First-principles data

Formula; Symmetry; Method; Remark; AgCuAl2Te4–AgCuIn2Te4 mixing energy (I-42m endmembers as reference) [meV/atom]
AgCuAlInTe4; I-4; rSCAN; doubtful: it includes the strain energy of another functional's geometry; -2.795